Computed values

crystal & symmetry & theory & result \\
\hline
Ag2MnCl4 & I-42m & r²SCAN with spin–orbit coupling & mL(Mn) with spins along the a direction 0.004 Bohr magnetons; Mn orbital moment for magnetization along [043] 0.004 Bohr magnetons \\
CrMn₂Fe & No. 123 & r²SCAN with spin–orbit coupling & orbital moment μL of Cr for spins parallel to the c axis -0.010 Bohr magnetons; orbital moment μL of Mn for spins parallel to the c axis 0.011 Bohr magnetons; orbital moment μL of Fe for spins parallel to the c axis 0.003 Bohr magnetons; mL(Cr) with spins along the a direction -0.013 Bohr magnetons; mL(Mn) with spins along the a direction 0.012 Bohr magnetons \\
Fr₂MnCl₆ & No. 225 & r²SCAN with spin–orbit coupling & orbital moment μL of Mn for spins parallel to the c axis 0.004 Bohr magnetons; mL(Mn) with spins along the a direction 0.004 Bohr magnetons \\
TaNiRhGa & I-4m2 & r²SCAN with spin–orbit coupling & mL(Rh) with spins along the a direction 0.012 Bohr magnetons; mL(Ga) with spins along the a direction -0.003 Bohr magnetons \\
VPd₁₁ & No. 65 & r²SCAN with spin–orbit coupling & mL(V) with spins along the a direction 0.010 Bohr magnetons; orbital moment μL of V for spins parallel to the c axis 0.013 Bohr magnetons \\
O3-KCrS₂ & - & r²SCAN with spin–orbit coupling & orbital moment μL of Cr for spins parallel to the c axis -0.017 Bohr magnetons; mL(Cr) with spins along the a direction -0.017 Bohr magnetons \\
ZrVTe₄ & No. 10 & r²SCAN with spin–orbit coupling & orbital magnetic moment of zirconium with spins along [1 0 0.16] -0.001 Bohr magnetons; orbital magnetic moment of vanadium with spins along [1 0 0.16] -0.022 Bohr magnetons; Zr orbital moment for magnetization along the b axis 0.013 Bohr magnetons; V orbital moment for magnetization along the b axis -0.001 Bohr magnetons \\
Li2MnIrO6 & C2 & r²SCAN with spin–orbit coupling & orbital magnetic moment of manganese with spins along [0.17 0 1] -0.020 Bohr magnetons; orbital magnetic moment of iridium with spins along [0.17 0 1] -0.028 Bohr magnetons; orbital magnetic moment of manganese with spins along [1 0 0.10] -0.019 Bohr magnetons; orbital magnetic moment of iridium with spins along [1 0 0.10] -0.010 Bohr magnetons \\
TiMnRh2 & P4/mmm & r²SCAN with spin–orbit coupling & orbital moment μL of Mn for spins parallel to the c axis 0.012 Bohr magnetons; orbital moment μL of Rh for spins parallel to the c axis 0.023 Bohr magnetons; mL(Mn) with spins along the a direction 0.015 Bohr magnetons; mL(Rh) with spins along the a direction 0.023 Bohr magnetons \\
Ti2VIr2CuAl2 & P-4m2 & r²SCAN with spin–orbit coupling & orbital moment μL of Ti for spins parallel to the c axis -0.019 Bohr magnetons; orbital moment μL of V for spins parallel to the c axis 0.022 Bohr magnetons; mL(Ti) with spins along the a direction -0.025 Bohr magnetons; mL(V) with spins along the a direction 0.018 Bohr magnetons \\
Hf₂CrAl₃ & No. 194 & r²SCAN with spin–orbit coupling & orbital moment μL of Hf for spins parallel to the c axis -0.057 Bohr magnetons; mL(Hf) with spins along the a direction -0.049 Bohr magnetons \\
CrMn₄Co₁₀Si₅ & No. 166 & r²SCAN with spin–orbit coupling & orbital moment μL of Cr for spins parallel to the c axis -0.007 Bohr magnetons; mL(Cr) with spins along the a direction -0.006 Bohr magnetons \\
CrSnSbO₆ & No. 163 & r²SCAN with spin–orbit coupling & orbital magnetic moment of chromium with spins along [−0.04 0 1] -0.025 Bohr magnetons; orbital magnetic moment of chromium with spins along [1 0 0.01] -0.024 Bohr magnetons \\
Fe6CoPt & R-3m & r²SCAN with spin–orbit coupling & mL(Pt) with spins along the a direction 0.129 Bohr magnetons \\
MnInWO₆ & No. 102 & r²SCAN with spin–orbit coupling & mL(Mn) with spins along the a direction -0.017 Bohr magnetons \\
Y₈Co & No. 189 & r²SCAN with spin–orbit coupling & orbital moment μL of Co for spins parallel to the c axis 0.052 Bohr magnetons \\
RhPdPt₆ & No. 123 & r²SCAN with spin–orbit coupling & orbital moment μL of Rh for spins parallel to the c axis 0.008 Bohr magnetons; orbital moment μL of Pd for spins parallel to the c axis -0.011 Bohr magnetons; mL(Rh) with spins along the a direction 0.034 Bohr magnetons; mL(Pd) with spins along the a direction -0.029 Bohr magnetons \\
Mn₂PtGa & No. 123 & r²SCAN with spin–orbit coupling & orbital moment μL of Mn for spins parallel to the c axis 0.021 Bohr magnetons; orbital moment μL of Ga for spins parallel to the c axis 0.007 Bohr magnetons; mL(Mn) with spins along the a direction 0.028 Bohr magnetons; mL(Ga) with spins along the a direction 0.000 Bohr magnetons \\
WFeB₄ & No. 187 & r²SCAN with spin–orbit coupling & orbital moment μL of Fe for spins parallel to the c axis -0.017 Bohr magnetons; mL(Fe) with spins along the a direction 0.036 Bohr magnetons \\
MnGa2S4 & I-42m & r²SCAN with spin–orbit coupling & Mn orbital moment for magnetization along [110] 0.006 Bohr magnetons; Mn orbital moment for magnetization along [1 1̄ 0] 0.006 Bohr magnetons \\
Fr3PtO4 & I4/mmm & r²SCAN with spin–orbit coupling & orbital moment μL of Pt for spins parallel to the c axis -0.003 Bohr magnetons; orbital moment μL of O for spins parallel to the c axis 0.029 Bohr magnetons \\
Sc₂Mn₃Si₅ & No. 72 & r²SCAN with spin–orbit coupling & mL(Sc) with spins along the a direction 0.000 Bohr magnetons; Sc orbital moment for magnetization along the b axis -0.002 Bohr magnetons \\
La₂Mn₂Fe₁₅ & No. 166 & r²SCAN with spin–orbit coupling & orbital moment μL of La for spins parallel to the c axis -0.018 Bohr magnetons; orbital moment μL of Mn for spins parallel to the c axis 0.005 Bohr magnetons; mL(La) with spins along the a direction -0.017 Bohr magnetons; mL(Mn) with spins along the a direction -0.004 Bohr magnetons \\
PbGd₂F₈ & No. 12 & r²SCAN with spin–orbit coupling & orbital magnetic moment of gadolinium with spins along [−0.11 0 1] 0.014 Bohr magnetons; Gd orbital moment for magnetization along the b axis 0.014 Bohr magnetons \\